Computed values

When the initial uptake of RuO4 with no inhibitor on bare Ru(0001) versus amorphous InGaZnO4 with 6.9 OH per nm² (precursor at 10 Pa) is calculated with transition-state theory on rev-vdW-DF2//r2SCAN+rVV10 (no better than guessing on published processes) (remark: this method missed its lab check on sticking probabilities; first steps on ideal surfaces, not a film's selectivity; one patch of a glass that a learned potential made; the limits are for a further step that takes 1 s or no time; the slab has a lower form; this approach missed its lab check on selectivity; uptake on Ru(0001) may be too high), the lower bound on the orders of magnitude by which uptake is faster on Ru(0001) than on InGaZnO4 at 150 °C is 10.2, the lower bound on the orders of magnitude by which uptake is faster on Ru(0001) than on InGaZnO4 at 250 °C is 9.1, the lower bound on the orders of magnitude by which uptake is faster on Ru(0001) than on InGaZnO4 at 350 °C is 8.2, the upper limit of the common logarithm of the uptake rate on Ru(0001) divided by that on InGaZnO4, 150 °C is 16.9, the upper limit of the common logarithm of the uptake rate on Ru(0001) divided by that on InGaZnO4, 250 °C is 14.6 and the upper limit of the common logarithm of the uptake rate on Ru(0001) divided by that on InGaZnO4, 350 °C is 14.5.